Ga₇Be₃Ir₁₀ (P4mm) was studied in DFT (r2SCAN), where its volume equals 13.0 Å3/atom.
Within r²SCANh, Be₇NaGe₇PN₁₆ (P1) is found to have a ρ_calc of 4.71 g/cm³ and a signed distance to the hull of all other phases (positive above) of 91 meV per atom.